Computed values

r2SCAN + spin-orbit coupling predicts that holes in strontium yttrium oxide (#63) has a (PF/τ)_max (300 K) of 14 ×10¹⁰ W/(m K² s), a (PF/τ)_max (600 K) of 28 ×10¹⁰ W/(m K² s) and a (PF/τ)_max (900 K) of 34 ×10¹⁰ W/(m K² s). r2SCAN + spin-orbit coupling gives electrons in In$_2$SeS (#160) (remark: The undoped crystal's own electrons and holes change the coefficient by 10 μV/K or more up to 10¹⁸ per cm³ at 300 K, up to 10¹⁹ at 600 K and up to 10²⁰ at 900 K, and the second set's often at heavier doping and lower temperature too. Those values hang on the gap, and on giving electrons and holes the same relaxation time. r2SCAN usually makes a gap too narrow. HSE06 gives these bands a gap of 0.49 eV) a (PF/τ)_max (300 K) of 20 ×10¹⁰ W/(m K² s), a (PF/τ)_max (600 K) of 64 ×10¹⁰ W/(m K² s) and a (PF/τ)_max (900 K) of 110 ×10¹⁰ W/(m K² s). r2SCAN + spin-orbit coupling gives electrons in scrutinyite (lead dioxide) (remark: The undoped crystal's own electrons and holes change the coefficient by 10 μV/K or more up to 10¹⁹ per cm³ at 300 K, up to 10¹⁹ at 600 K and up to 10²⁰ at 900 K, and the second set's often at heavier doping and lower temperature too. Those values hang on the overlap, and on giving electrons and holes the same relaxation time. r2SCAN can close a real gap) a (PF/τ)_max (300 K) of 1.7 ×10¹⁰ W/(m K² s), a (PF/τ)_max (600 K) of 3.7 ×10¹⁰ W/(m K² s) and a (PF/τ)_max (900 K) of 6.4 ×10¹⁰ W/(m K² s). r2SCAN + spin-orbit coupling gives electrons in MgAg$_2$GeS$_4$ (#82) a (PF/τ)_max (300 K, abs(S) ≥ 100 μV/K) of 1.9 ×10¹⁰ W/(m K² s), a (PF/τ)_max (600 K, abs(S) ≥ 100 μV/K) of 5.1 ×10¹⁰ W/(m K² s) and a (PF/τ)_max (900 K, abs(S) ≥ 100 μV/K) of 13 ×10¹⁰ W/(m K² s). r2SCAN + spin-orbit coupling gives electrons in h-yttrium indium oxide a (PF/τ)_max (300 K) of 2.5 ×10¹⁰ W/(m K² s), a (PF/τ)_max (600 K) of 7.4 ×10¹⁰ W/(m K² s) and a (PF/τ)_max (900 K) of 13 ×10¹⁰ W/(m K² s). r2SCAN + spin-orbit coupling predicts that electrons in MgB$_2$C$_2$ (#64) (remark: The undoped crystal's own electrons and holes change the coefficient by 10 μV/K or more up to 10¹⁸ per cm³ at 900 K, and the second set's often at heavier doping and lower temperature too. Those values hang on the gap, and on giving electrons and holes the same relaxation time. r2SCAN usually makes a gap too narrow. HSE06 gives these bands a gap of 1.85 eV) has a (PF/τ)_max (300 K, abs(S) ≥ 100 μV/K) of 18 ×10¹⁰ W/(m K² s). r2SCAN + spin-orbit coupling gives electrons in orthorhombic CsPbBr3 (Pnma) a (PF/τ)_max (300 K) of 8.5 ×10¹⁰ W/(m K² s), a (PF/τ)_max (600 K) of 16 ×10¹⁰ W/(m K² s) and a (PF/τ)_max (900 K) of 21 ×10¹⁰ W/(m K² s). r2SCAN + spin-orbit coupling predicts that holes in strontium chlorate (#43) (remark: The holes are so heavy that they may hop rather than move in bands, which the calculation assumes) has a (PF/τ)_max (300 K) of 12 ×10¹⁰ W/(m K² s), a (PF/τ)_max (600 K) of 13 ×10¹⁰ W/(m K² s) and a (PF/τ)_max (900 K) of 12 ×10¹⁰ W/(m K² s). HSE06 + spin-orbit coupling gives electrons in lanthanum disilicate (#12) a (PF/τ)_max (300 K) of 6.2 ×10¹⁰ W/(m K² s), a (PF/τ)_max (600 K) of 20 ×10¹⁰ W/(m K² s) and a (PF/τ)_max (900 K) of 37 ×10¹⁰ W/(m K² s). r2SCAN + spin-orbit coupling predicts that holes in SnRhS (#14) (remark: The undoped crystal's own electrons and holes change the coefficient by 10 μV/K or more up to 10¹⁸ per cm³ at 300 K, up to 10¹⁹ at 600 K and up to 10²⁰ at 900 K, and the second set's often at heavier doping and lower temperature too. Those values hang on the gap, and on giving electrons and holes the same relaxation time. r2SCAN usually makes a gap too narrow. HSE06 gives these bands a gap of 0.53 eV) has a (PF/τ)_max (300 K) of 13 ×10¹⁰ W/(m K² s), a (PF/τ)_max (600 K) of 32 ×10¹⁰ W/(m K² s) and a (PF/τ)_max (900 K) of 47 ×10¹⁰ W/(m K² s). r2SCAN + spin-orbit coupling gives electrons in Ag2CdSiS4 (Pmn21) a (PF/τ)_max (300 K) of 1.9 ×10¹⁰ W/(m K² s), a (PF/τ)_max (600 K) of 5.2 ×10¹⁰ W/(m K² s) and a (PF/τ)_max (900 K) of 9.2 ×10¹⁰ W/(m K² s). r2SCAN + spin-orbit coupling predicts that electrons in MoWS$_4$ (#38) (remark: The undoped crystal's own electrons and holes change the coefficient by 10 μV/K or more up to 10¹⁸ per cm³ at 900 K, and the second set's often at heavier doping and lower temperature too. Those values hang on the gap, and on giving electrons and holes the same relaxation time. r2SCAN usually makes a gap too narrow. HSE06 gives these bands a gap of 1.49 eV) has a (PF/τ)_max (300 K) of 24 ×10¹⁰ W/(m K² s), a (PF/τ)_max (600 K) of 59 ×10¹⁰ W/(m K² s) and a (PF/τ)_max (900 K) of 85 ×10¹⁰ W/(m K² s).